{"formula": "W2GeP", "sg": "#99", "xc": "HSEsol", "elastic constant C13 [GPa]": 153.4, "elastic constant C33 [GPa]": 440.3, "elastic constant C44 [GPa]": 187.1, "νH": 0.213, "polycrystalline longitudinal sound velocity [km s⁻¹]": 6.010, "aggregate shear-wave velocity VS [km s⁻¹]": 3.628}